First-principles data

α-aluminium arsenate by DD-RSH-CAM with spin-orbit coupling => computed Eg 9.28 eV